Calculated properties

| crystal | space group | functional | shear modulus [GPa] | Young's modulus [GPa] |
|---|---|---|---|---|
| orthorhombic SrNiO$_{3}$ | Pbca | r²SCAN+U | 51 | 129 |
| orthorhombic PbCuO$_{2}$ | Imma | r²SCAN+U | 31 | 85 |
| orthorhombic ScRh$_{5}$ | Cmmm | r²SCAN | 113 | 289 |
| orthorhombic MgInI$_{3}$ | Pnma | r²SCAN | 8 | 19 |